formula & case & theory & remark & result \\
\hline
m-ZrO$_2$ (100) slab in vacuum (P21/c, 6 cation layers) & 1 NH$_3$(ads) per side per cell, cell area 28 Å² & r²SCAN on r²SCAN+rVV10 geometries & not checked against measurements & surface energy (mean of both faces, relative to the crystal and free NH3 at 0 K) 0.89 J/m²; energy relative to the bulk monoclinic (P21/c) phase and free NH3 at 0 K 257.6 meV per cation; energy change from the bare film (per NH3 taken up, negative if favorable) -1.446 eV \\
m-HfO$_2$ (011) slab in vacuum (P21/c, 8 cation layers) & surface substitution 3 O → 2 N, coverage 1 per 37 Å² on each side & HSE06 on r²SCAN+rVV10 geometries & not checked against measurements & surface energy (mean of both faces, relative to the crystal and free NH3 and H2O at 0 K) 3.60 J/m²; energy relative to the bulk monoclinic (P21/c) phase and free NH3 and H2O at 0 K 1047.5 meV per cation; energy change from the bare film (per 3 O replaced by 2 N, taking up NH3 and giving off H2O, negative if favorable) 4.635 eV; magnitude of the difference between its faces' vacuum levels 0.00 eV; change in ionisation energy from the bare film (from the bulk band edge, mean of both faces) -0.46 eV \\
m-Hf$_{0.5}$Zr$_{0.5}$O$_2$ (-111) slab in vacuum (P21/c, 5 cation layers) & alternating Hf and Zr planes, 1 NH$_3$ adsorbed per 44 Å² cell on each surface & PBEsol on r²SCAN+rVV10 geometries & not checked against measurements & surface energy (mean of both faces, relative to the crystal and free NH3 at 0 K) 0.70 J/m²; energy relative to the bulk monoclinic (P21/c) phase and free NH3 at 0 K 192.9 meV per cation; energy change from the bare film (per NH3 taken up, negative if favorable) -1.164 eV \\
substrate-free TiO$_2$ film (tetragonal rutile, P42/mnm) with (101) orientation and 6 layers of cations & 2 by 1 cell, each surface having taken up 1 H$_2$O for every 50 Å² & r²SCAN+rVV10 & this method missed its lab check & surface energy (mean of both faces, relative to the crystal and free H2O at 0 K) 0.96 J/m²; energy change from the bare film (per H2O taken up, negative if favorable) -1.576 eV \\